According to DFT (r2SCAN), ZrMn4Al8 (I4/mmm) has a shear elastic modulus of 82 GPa and a Young's modulus of 197 GPa.

According to hybrid DFT (HSE06), MgNi4O8 (R-3m) (temperature: 300) has a Γ_4ph/Γ_total of heat-carrying modes (300 K, BTE, HSE06) of 2.8 % and a phonon MFP at 50% of cumulative κ_L at room temperature from the HSE06 Boltzmann transport equation of 74.1 nm.

According to DFT (r2SCAN), the (201) surface of Y3ThAs4 (Cmmm) has a surface formation energy of 0.76 J m⁻².

According to the RPA on the rivals' mixture (on r2SCAN's orbitals), Ho2PtBr2 (R-3m) has a RPA energy relative to competing phases of 48 meV/atom.

At the DFT (r2SCAN) level, Pt7Cu5 (Pmm2) shows a density of 16.83 g cm⁻³, an energy above the lowest-energy combination of other phases of 37 meV/atom, an atomisation energy per atom of 5.07 eV atom⁻¹ and a N(E_F) of 0.72 per eV per atom.

At the DFT (r2SCAN) level, the Cu4FeGe2S7(101) surface (C2) shows a surface formation energy of 0.53 J m⁻².

At the DFT (r2SCAN) level, the (110) surface of La2Sn2O7 (Fd-3m) shows an E_vac − E_VBM of 4.78 eV.

At the hybrid DFT (HSE06) level, Mg2Pt3O8 (R-3m) shows a calculated minimum direct energy gap of 3.57 eV.